Li2Sc2CO2 (space group R-3m, no. 166) by r2SCAN, of the electrons alone, at long wavelengths => birefringence δ 0.951, real part of the refractive index 2.802
NbCu2 (space group P6/mmm), no spin by r²SCAN => bulk modulus K 182 GPa